DFT results

MACE-MPA-0 (machine-learned potential) run on SnGe2SiSe8 [P-4], -0.5% biaxial strain in the (100) plane finished: strain energy per atom = 0.192 meV per atom, average in-plane normal stress (+ tensile, − compressive) = -0.209 GPa
DFT (r2SCAN) run on high-temperature hexagonal Al2BaO4, uniaxial [0001] strain of +1.2% finished: electron effective mass = 0.46 m_e